When Y5W2O12 (C2/m) is calculated with r2SCAN+U, the calculated minimum direct energy gap is 1.36 eV and the calculated E_g (with SOC) is 1.21 eV.

When jimboite (manganese orthoborate) is calculated with r2SCAN+U, the calculated minimum direct energy gap is 3.24 eV.

When Rb2Mo2O5(C2O4)2·2H2O (P21/c, #14) is calculated with r2SCAN+U+rVV10, the calculated minimum direct energy gap is 3.03 eV.

We ran r2SCAN+rVV10 on Cl4 O1 Re1 Tl1 (C2/m, #12) and found that its calculated minimum direct energy gap is 0.46 eV and its calculated E_g (with SOC) is 0.38 eV.